We ran PBEsol on cubic InCr6Si (Pm-3, no. 200) and found that its N(E) within ~0.2 eV of EF is 0.621 states/eV per atom, its GH is 116.6 GPa, its Young's modulus E in the Hill approximation is 296.1 GPa, its stiffness matrix element C11 is 395.0 GPa, its stiffness matrix element C12 is 124.2 GPa and its stiffness matrix element C44 is 105.5 GPa.
When Mo2Ni (I4/mcm) (-1.6% biaxial strain in the (001) plane) is calculated with SOGGA, the N(E) within ~0.2 eV of EF is 1.036 states/eV per atom, the strain energy is 9.924 meV/atom and the mean biaxial stress (tension positive) is -7.261 GPa.
We ran PBEsol on monoclinic ZnCu2Si2 (C2/m, no. 12) ((001) biaxial strain, ε = -1%) and found that its N(E) within ~0.2 eV of EF is 0.272 states/eV per atom and its mean biaxial stress (tension positive) is -0.570 GPa.
We ran HSE06 on TaPd2Ni (I4/mmm) and found that its N(E) within ~0.2 eV of EF is 0.283 states/eV per atom, its mean Fermi velocity ⟨vF⟩ is 6.391 10⁵ m/s, its GH is 100.2 GPa, its Young's modulus E in the Hill approximation is 263.1 GPa, its stiffness matrix element C11 is 318.5 GPa and its stiffness matrix element C12 is 208.2 GPa.
When orthorhombic Nb4Ta5 (Fmmm, no. 69) (uniaxial strain ε = -0.75% along [010]) is calculated with r²SCAN+SOC, the N(E) within ~0.2 eV of EF is 1.284 states/eV per atom.
When monoclinic NiHfSi3 (P2/m, no. 10) is calculated with HSE06, the N(E) within ~0.2 eV of EF is 0.144 states/eV per atom.
When tetragonal CuCo2Ti3 (P4/mmm, no. 123) (+1.5% [001]/[100] shear strain) is calculated with LDA (VWN), the N(E) within ~0.2 eV of EF is 1.217 states/eV per atom.
We ran r2SCAN on monoclinic TiWSr2O6 (C2/m, no. 12) (uniaxial strain ε = -1.6% along [100]) and found that its N(E) within ~0.2 eV of EF is 0.284 states/eV per atom, its strain energy is 2.562 meV/atom and its uniaxial stress (tension positive) is -4.001 GPa.
When tetragonal SnCdN2 (I41/amd, no. 141) is calculated with HSE06, the N(E) within ~0.2 eV of EF is 0.019 states/eV per atom.
When monoclinic In2CoSi2 (C2/m, no. 12) (keeping the CoAl2Si2 lattice) is calculated with r2SCAN, the N(E) within ~0.2 eV of EF is 0.301 states/eV per atom.
When monoclinic WSnSSe3 (Pm, no. 6) is calculated with rVV10, the N(E) within ~0.2 eV of EF is 0.247 states/eV per atom.
When orthorhombic SnZr (Cmcm, no. 63) is calculated with HISS, the N(E) within ~0.2 eV of EF is 0.368 states/eV per atom and the mean Fermi velocity ⟨vF⟩ is 4.296 10⁵ m/s.
We ran HISS on tetragonal Ru8Co (I4/mmm, no. 139) and found that its N(E) within ~0.2 eV of EF is 0.789 states/eV per atom.
When hexagonal PdHfSb (P-62m, no. 189) ((0001)-plane biaxial strain: +1%, cell clamped out of plane) is calculated with PBEsol, the N(E) within ~0.2 eV of EF is 0.751 states/eV per atom, the strain energy is 3.215 meV/atom and the mean biaxial stress (tension positive) is 2.915 GPa.
When hexagonal Zr6GeP2 (P-62m, no. 189) is calculated with r²SCAN+SOC, the N(E) within ~0.2 eV of EF is 0.286 states/eV per atom.
When hexagonal RuSc6Se2 (P-62m, no. 189) is calculated with AM05, the N(E) within ~0.2 eV of EF is 1.002 states/eV per atom.